Simulation summary

formula & space group & system & theory & result \\
\hline
AlN (aluminum nitride) & - & Ag replacing Al, charge +1, spin 3/2, about C3v symmetry, nucleus: N with 4 Al at 1.87 to 1.90 Å, 4.8 Å from the atom with the most spin, mean of 6 alike & DFT-HSE06 & ¹⁴N isotropic hyperfine coupling constant 0.77 MHz; axial part b of the ¹⁴N hyperfine interaction (A∥ = a$_{iso}$ + 2b) 0.65 MHz; ¹⁴N quadrupole coupling constant e²qQ/h -0.05 MHz; Voronoi spin population of the atom 0.032 electrons; s-orbital spin population in the atom's PAW sphere 0.001 electrons; local p-channel spin population (PAW-sphere projection) 0.024 electrons \\
h-BN & P63/mmc & B on N's site next to Mg on B's site, at the measured lattice, charge 0, spin 1/2, about C1 symmetry, nucleus: N with 3 B at 1.42 to 1.47 Å, 2.72 Å from the atom with the most spin & DD-PBE0 on HSE06 geometries & ¹⁴N isotropic hyperfine coupling constant 0.95 MHz; axial part b of the ¹⁴N hyperfine interaction (A∥ = a$_{iso}$ + 2b) 1.73 MHz; ¹⁴N quadrupole coupling constant e²qQ/h 0.49 MHz; Voronoi spin population of the atom 0.031 electrons \\